Computed values

Q: What does HSE06@PBE give for PbZrO3 (space group P4mm)?
A: The calculated smallest direct gap is 3.741 eV.